## 2H-molybdenum diselenide, Sn$_\text{Mo}$ defect, sublattice concentration 1/8
MACE-MPA-0+D3(BJ) (machine-learned potential) results
substitution energy: 3.49 eV